Computed values

crystal & case & theory & remark & trajectory maximum of E_pot − E_pot(perfect crystal) [eV] \\
\hline
Si3N4 & recoiling Si atom, β-Si3N4 structure, bonded to 4 N, 182-atom cell at 0 K, kicked along [-0.11 -0.13 0.24 1], 23° from pointing at a bonded neighbour, on a line that passes 0.7 Å from the N atom 1.6 Å ahead, one trajectory after a recoil of 56.3 eV & RPBE on r2SCAN geometries & not checked against measurements & 40.40 \\